compound; space group; case; method; result
Hg2In3GaSe8; C2, #5; -; PET-OMat-S (machine-learned potential); "transverse speed of sound in a polycrystal 1.571 km/s; elastic Debye temperature 167.6 K"
CoNiGeSi; P2_1/m, #11; (010) facet, film thickness 6.5 Å; PBEsol; surface energy 2.08 J/m²
Zr2AlAsTe2; P-4m2, #115; Ge dopant on an As site, 12.5% Ge substitution; PBE+D3(BJ); "lattice constant a 3.828 Å; lattice constant c 8.645 Å; mean distance from the doped site to its 8 nearest neighbours 2.784 Å; change in volume per atom 0.010 %"
Au3Bi; Pmmn; (100) surface, 11.6 Å film; PBE; surface energy 0.63 J/m²